Simulation summary

compound; symmetry; method; result
MgSiAsP; I212121; r²SCAN; "density ρ 2.98 g/cm3; energy above the convex hull of competing phases 5 meV atom⁻¹; cohesive energy (E_coh) 3.63 eV/atom"
HfN2Y; R-3m; r²SCAN; "density ρ 9.52 g/cm3; energy above the convex hull of competing phases -17 meV atom⁻¹; cohesive energy (E_coh) 6.99 eV/atom; total density of states (TDOS) at E_F 0.21 per eV per atom"